| compound | case | functional | remark | result |
|---|---|---|---|---|
| bare Ru(0001) | Pt atom (bonded to 4 C, and to 3 Ru of the surface) of intact adsorbed Pt(MeCp)Me3, coverage 0.99 per nm² | RPBE ΔSCF on r2SCAN+rVV10 geometries | not checked against measurements; partly dissociated, with a bond stretched by over 18%; at best metastable, as a reacted form is lower; less sure for a transition metal in a compound | core-level Pt 4f7/2 binding-energy shift (relative to Pt bonded to 8 C in gaseous Pt(MeCp)Me3, after adding the adsorbate-free surface's work function) -1.67 eV |
| amorphous Ga-Zn oxide (Ga:Zn = 2:1) | O atom (bonded to 3 Ga; 2.82 Å from the defect) at an O vacancy with one H 3.4 Å away (charge +1; as H on metal; the missing O was bonded to 2 Ga and 1 Zn; the metals nearest to the vacant site are Ga at 1.7 Å, Ga at 2.0 Å, Zn at 2.1 Å, Ga at 3.3 Å and Zn at 3.4 Å) | r2SCAN | such values missed their lab check; a learned potential made the glass | electric quadrupole coupling constant C_Q of the O-17 nucleus 5.37 MHz; quadrupolar asymmetry parameter ηQ 0.83 |